Computed values

With r2SCAN-D4//ωB97X-D3(BJ), we obtain for the gas-phase dissociative ionization e⁻ + TaCl(NH2) → Ta(NH2) + Cl⁺ + 2 e⁻ (remark: not checked against measurements; a ground state's spin is unsure) a thermodynamic threshold (T = 0 K) of 18.14 eV.
With DFT (PBEsol), we obtain for the band of the bend of OH bonded to two Hf (mixed with the bend of OH bonded to three Hf; the 4th highest in wavenumber of 5 such; one mode per cell) at the reacting site after the step O-H* + HfCl4 → O-HfCl3* + HCl on hydroxylated monoclinic HfO2(001), with 7.6 bridging OH per nm² (1.1 nm² cell) (remark: such values missed their lab check in r2SCAN+rVV10; the product may have lower forms; less sure, as it couples to atoms that were held) a harmonic vibrational frequency of 647 1/cm.
With rev-vdW-DF2//r2SCAN+rVV10, we obtain for the reaction IiPr → C9H15N2* + H* (by C-H scission, with the H going to the surface's N; IiPr = 1,3-diisopropylimidazol-2-ylidene) on clean TiN (100) facet (slab cell with a surface area of 1.16 nm²) (remark: not checked against measurements) an energy change of reaction from isolated reactants to adsorbed products of -0.64 eV.
With DD-PBE0, we obtain for interstitial O in non-crystalline In2O3 (peroxide configuration when the defect charge is 0, one O coordinated to In at 2.13 and 2.21 Å, the other to In at 2.18 and 2.28 Å, Fermi energy at the conduction band edge, relative to ½O2) (remark: a learned potential made the glass; not checked against measurements, and a related check on crystals missed; one site in one model) an E_form, charge state 0 of 0.64 eV and an E_form, charge state -2 of -0.52 eV.
With r2SCAN+rVV10//rev-vdW-DF2, we obtain for CH3OH adsorbed on Ir(111) precovered with 7.8 Cl per nm² (1.03 nm² cell) (remark: the same calculation in rev-vdW-DF2 missed its lab check on clean surfaces; the layer rearranges into a higher form than its reference, and a lower one may exist; the search may have missed a lower arrangement of the layer) an adsorption energy E_ads (negative = bound) of -0.82 eV and an adsorption energy relative to that on the clean surface (positive = destabilized) of 0.08 eV.
With r2SCAN+rVV10, we obtain for the 180-degree domain wall lying in (100) in ferroelectric Pca21 ZrO2 (under a biaxial strain of -3% in the two directions perpendicular to the polar axis, with the tetragonal pattern kept and the polar layers in register) a mean Zr bond length inside a domain of 2.135 Å, a ⟨d(Zr)⟩ at the DW of 2.131 Å and a mean Zr bond length at the transition state for domain-wall motion of 2.136 Å.
Calculations on SiClN(CH3)2 on Ru/Si-terminated RuSi(110) (CsCl prototype) with optB88-vdW//rev-vdW-DF2 (remark: the same calculation in rev-vdW-DF2 missed its lab check) yield a formation energy with gas-phase CH4, NH3, SiH4, HCl and H2 molecules as reference of -1.02 eV.
With r2SCAN+rVV10, we obtain for a top Mg atom (originally bonded to 5 F) carrying 1 OCH3 (the surface has 1 F fewer) on MgF2(110) surface (A = 1.58 nm² per surface cell) a QTAIM charge of the Mg atom of 1.79 e, a total ligand charge by Bader partitioning of -0.86 e, a displacement of the Mg atom toward the vacuum of 0.00 Å, a shortest Mg-surface bond distance, d_min of 1.91 Å and a number of bonds still linking the Mg atom to the surface of 4.
With rev-vdW-DF2, we obtain for Rh(111) with adsorbed CH3NCH a minimum bond length from adsorbed-species carbon to surface rhodium of 1.98 Å, a minimum bond length from adsorbed-species nitrogen to surface rhodium of 2.05 Å, a C–H bond length in the adsorbate of 1.10 Å and a longest C-N bond length in the adsorbate of 1.47 Å.
With r2SCAN+rVV10, we obtain for PCl3 adsorbed on amorphous SiO2 with 4.1 OH per nm² (coverage 0.69 per nm², intact) (remark: one small patch, and a learned potential made the glass; the surface is metastable, as it has a lower form) a shortest adsorbate-surface Cl(ads)···H(surf) contact (non-bonded) of 2.61 Å and a largest change in phosphorus-chlorine bond length on adsorption of 0.040 Å.
Calculations on a B-for-Mg substitution complexed with an O vacancy (B_Mg–V_O) in rock-salt magnesium oxide (global-minimum configuration found for each charge state) with HSE06 hybrid DFT (remark: the supercell may bias an open shell's anisotropy; not checked against measurements) yield a thermodynamic transition level ε(+2/+1) relative to the valence band maximum at a hydrostatic volumetric strain of -1.5% of 3.821 eV, a thermodynamic transition level ε(+2/+1) relative to the valence band maximum at a hydrostatic volumetric strain of +1.5% of 3.897 eV, a charge transition level ε(+2/+1) relative to the VBM at -2% biaxial strain in the (001) plane, most favorable defect orientation of 3.768 eV, a charge transition level ε(+2/+1) relative to the VBM at +2% biaxial strain in the (001) plane, most favorable defect orientation of 3.960 eV, a Fermi level above E_V at which the stable charge state changes between +2 and +1, for the lowest-energy defect orientation at -1% strain under uniaxial stress along [110] of 3.806 eV and a Fermi level above E_V at which the stable charge state changes between +2 and +1, for the lowest-energy defect orientation at +1% strain under uniaxial stress along [110] of 3.840 eV.
With HSE06-D3(BJ)//r2SCAN+rVV10, we obtain for the reaction Si2H6(g) + Cl* → SiH3* + SiH3Cl(g) (exchange with a surface group; the two bonds swap partners) at a surface Si atom that is rebonded to a step on Cl-covered Si(001)-2×1 with rebonded SB steps (4.73 nm² cell) (remark: not checked against measurements; includes a rearrangement after desorption; other bonds change too; the product isn't quite the equation's) an energy needed to release the adsorbed product into the gas phase of -1.66 eV.